First-principles data

trigonal In4Te2SeS (No. 156), substitutional Sb impurity at the S site, 1 in 4; PBE+D3(BJ); substitution energy: 1.60 eV
hexagonal HfNbN2 (hafnium niobium nitride) (No. 187), substitutional C impurity at the N site, 1 in 18; PBEsol; substitution energy: 1.62 eV
L12 TaCo3 (Pm-3m), Sc substituting for Ta, 1 in 8; PBEsol; substitution energy: 0.77 eV
KNaVF6 (F-43m), Ta substituting for V, 1 in 4; MS2 (remark: doubtful: it includes the strain energy of another functional's geometry); substitution energy: -2.61 eV
rock-salt LiCl (Fm-3m), Mg substituting for Li, 1 in 16; LDA (remark: doubtful: it includes the strain energy of another functional's geometry); substitution energy: 3.22 eV
rhombohedral AlCu intermetallic (No. 166), substitutional Mn impurity at the Cu site, 1 in 16; LDA; substitution energy: 0.38 eV
Ga7AlN8 (Cm), Si substituting for N (site 2 of 6), 1 in 24; r2SCAN; substitution energy: 6.06 eV
D019 Ti3Ga (No. 194), substitutional W impurity at the Ti site, 1 in 18; PBE (remark: doubtful: it includes the strain energy of another functional's geometry); substitution energy: 0.47 eV
monoclinic Al3GaO6 (aluminum gallium oxide) (No. 8), substitutional N impurity at the O site (site 3 of 6), 1 in 24; WC (remark: doubtful: it includes the strain energy of another functional's geometry); substitution energy: 5.23 eV
hexagonal Mg3Au intermetallic (No. 194), substitutional Cu impurity at the Mg site (11-fold site), under -0.8% of biaxial strain in the (0001) plane, 1 in 24; PBE; substitution energy: 0.03 eV
TiPtSe2Te2, substitutional Cl impurity at the Te site (next to 3 Ti) in a sheet, 1 in 8; MACE-MPA-0 (machine-learned potential); substitution energy: -1.29 eV
L12 TiPt3, substitutional Ag impurity at the Pt site, 1 in 24; PBEsol; substitution energy: 1.44 eV
cubic CaHF (calcium fluoride hydride) (No. 216), substitutional Y impurity at the Ca site, 1 in 8; PBEsol; substitution energy: 1.19 eV
alpha-SnO (P4/nmm), N substituting for O, 1 in 16; r2SCAN (remark: doubtful: it includes the strain energy of another functional's geometry); substitution energy: 3.37 eV
Cu3Au-type HfIr3, substitutional Mn impurity at the Hf site, 1 in 8; PBEsol; substitution energy: 3.09 eV
tetragonal InHF2 (No. 123), substitutional Sn impurity at the In site, 1 in 8; PBEsol (remark: doubtful: it includes the strain energy of another functional's geometry); substitution energy: 0.05 eV
monoclinic Ti6TaVC4 (titanium tantalum vanadium carbide) (No. 8), substitutional Hf impurity at the Ti site (site 4 of 4), 1 in 12; PET-OMat-S (machine-learned potential); substitution energy: 0.16 eV
SnSiGe2 (P-4m2), As substituting for Ge, 1 in 16; AM05 (remark: doubtful: it includes the strain energy of another functional's geometry); substitution energy: 0.31 eV
tetragonal CoNiSn4 intermetallic (No. 123), substitutional Fe impurity at the Ni site, 1 in 4; PBEsol; substitution energy: 0.80 eV
orthorhombic ZrO2 (zirconium(IV) oxide) (No. 68), substitutional F impurity at the O site, under -3.6% of biaxial strain in the (110) plane, 1 in 16; SevenNet-0 (machine-learned potential); substitution energy: 0.65 eV
WMoO6 (P4mm), Nb substituting for Mo, 1 in 4; PBE; substitution energy: -0.88 eV
trigonal Si6GeSn5 (No. 156), substitutional Ga impurity at the Sn site (site 5 of 5), 1 in 15; PBE (remark: doubtful); substitution energy: -0.02 eV
orthorhombic Zr3GeO8 (No. 65), substitutional In impurity at the Zr site (site 1 of 2), 1 in 12; MACE-MPA-0 (machine-learned potential); substitution energy: 6.27 eV
trigonal MgCd5Te6 (magnesium cadmium telluride) (No. 156), substitutional Zn impurity at the Cd site (site 4 of 5), 1 in 15; LDA (remark: doubtful: it includes the strain energy of another functional's geometry); substitution energy: -0.04 eV
NaSn5 (P-421m), Sb substituting for Sn (9-fold site), 1 in 20; AM05 (remark: doubtful: it includes the strain energy of another functional's geometry); substitution energy: 0.00 eV
D022 titanium trialuminide (No. 139), substitutional Hf impurity at the Ti site, 1 in 9; RPBE (remark: doubtful: it includes the strain energy of another functional's geometry); substitution energy: 0.14 eV
Nb2SC MAX phase, substitutional O impurity at the C site, 1 in 8; PBEsol; substitution energy: -0.99 eV
tetragonal BaGa2 intermetallic (No. 129), substitutional Zn impurity at the Ga site (site 2 of 2), 1 in 16; PET-OMAD-S (machine-learned potential); substitution energy: 0.51 eV
hexagonal La2Si3O9 (No. 176), substitutional Al impurity at the Si site, 1 in 6; PBE+D3 (remark: doubtful: it includes the strain energy of another functional's geometry); substitution energy: 2.11 eV
sudburyite (palladium monoantimonide), substitutional Zn impurity at the Pd site, 1 in 16; PBEsol; substitution energy: 0.83 eV
B20 rhodium monogermanide, substitutional Sn impurity at the Ge site, 1 in 16; r2SCAN; substitution energy: 0.25 eV
trigonal WMoSSe3 (No. 156), substitutional In impurity at the Mo site, 1 in 4; LDA (remark: doubtful: it includes the strain energy of another functional's geometry); substitution energy: 4.93 eV